According to DFT (PBEsol), ThRu3Si2 (thorium ruthenium silicide) in P6/mmm has a bulk modulus of 211 GPa.

At the DFT (PBE) level, wurtzite SiGe in P63mc shows a bulk modulus of 75 GPa.

At the EAM (force field) level, NiCu2Al in R-3m shows a bulk modulus of 77 GPa.

When Nb (Im-3m) is measured, the bulk modulus is 168 GPa (bcc). At the revPBE level, body-centered cubic Nb shows a bulk modulus of 169 GPa.

According to PET-OMat-S (machine-learned potential), intermetallic MnCo2Ni in Pmm2 has a bulk modulus of 127 GPa.

According to optB88-vdW, ZrSe2 (zirconium selenide) in P-3m1 has a bulk modulus of 40 GPa.

According to r2SCAN meta-GGA, marcasite-type FeP2 has a bulk modulus of 191 GPa.

At the SevenNet-0 (machine-learned potential) level, RbLiTa2O6 (rubidium lithium tantalum oxide) in Pmm2 shows a bulk modulus of 136 GPa.